DFT results

According to r2SCAN, Zn3SnHg2S6 (space group P1) (-3.6% uniaxial strain parallel to [100]) has a volume of 23.3 Å³/atom.